First-principles data

hexagonal lutetium cobalt germanide LuCo6Ge6 (space group P6/mmm) by PET-OMat-S (machine-learned potential) => formation energy -0.35 eV atom⁻¹
trigonal Y2Bi2AsCl (space group P3m1) by PET-MAD-S 1.6 (machine-learned potential) (remark: doubtful: it includes the strain energy of another functional's geometry) => formation energy -0.81 eV atom⁻¹
Ni4GeSi3 (space group Pm) by LAK (remark: doubtful: it includes the strain energy of another functional's geometry) => formation energy -0.27 eV atom⁻¹
VNbO4 (space group Cmmm) by PBE (remark: doubtful: it includes the strain energy of another functional's geometry) => formation energy -2.47 eV atom⁻¹
monoclinic scandium indium nitride Sc2InN3 (space group C2/m), C2/m-ordered, unlike-pair fraction 44% by PBE => formation energy -1.14 eV atom⁻¹
rhombohedral Si2C3 (space group R3m) by r²SCAN+rVV10 => formation energy 0.51 eV atom⁻¹
tetragonal rubidium cesium copper bromide RbCsCuBr4 (space group I-4m2) by PET-OMat-S (machine-learned potential) => formation energy -1.20 eV atom⁻¹
tetragonal ordered Mo0.5W0.5S3 (space group P4mm) by r2SCAN (remark: doubtful: it includes the strain energy of another functional's geometry) => formation energy -0.13 eV atom⁻¹
trigonal lanthanum lutetium scandium oxide LaLu2ScO6 (space group P3m1) by PBE => formation energy -3.46 eV atom⁻¹
rhombohedral tin lead silicide Sn2PbSi (space group R3m) by PBE (remark: doubtful: it includes the strain energy of another functional's geometry) => formation energy 0.24 eV atom⁻¹
hexagonal zirconium molybdenum nitride ZrMoN2 (space group P-6m2) by PBEsol => formation energy -1.07 eV atom⁻¹
cubic HfO2 (space group Fm-3m) by PBE (remark: doubtful: it includes the strain energy of another functional's geometry) => formation energy -3.45 eV atom⁻¹ [experimental value: HfO2 (phase not stated): formation enthalpy = -1094 kJ/mol]
tetragonal intermetallic Ru8CuAl7 (space group I4/mmm) by PET-OMat-S (machine-learned potential) => formation energy -0.49 eV atom⁻¹
orthorhombic cesium lead tin iodide Cs2PbSnI6 (space group Pmc2_1) by PW91 (remark: doubtful: it includes the strain energy of another functional's geometry) => formation energy -1.12 eV atom⁻¹
orthorhombic SbSe2F (space group Amm2) by PBEsol => formation energy -0.46 eV atom⁻¹
rhombohedral WTiCSi (space group R3m) by PBEsol (remark: doubtful: it includes the strain energy of another functional's geometry) => formation energy -0.41 eV atom⁻¹